Computed values

Crystal & System & Functional & Remark & Result \\
\hline
near-interface Sn_Ga in an a-HfO₂/a-InGaZnO₄ stack & 1.2 Å into the amorphous InGaZnO4 from interface 1 & HISS & one site in one model; one charge is only metastable; includes a wider rearrangement of the stack; an unsure charge correction; the same calculation in HSE06 missed its lab check & transition level above valence band of amorphous InGaZnO4 (+1/0) 5.74 eV \\
W on Ga's site with added H near the interface of amorphous SiO2 on amorphous InGaZnO4 & 0.3 Å into the amorphous InGaZnO4 from interface 1 & HSE06 & one site in one model; one charge is only metastable; the glass itself may hold the carrier; the passivant doesn't stay bonded at the defect; includes a wider rearrangement of the stack; its depth differs with its charge; not checked against measurements & transition level above valence band of amorphous InGaZnO4 (+2/+1) 3.60 eV; transition level above valence band of amorphous InGaZnO4 (+2/0) 3.57 eV \\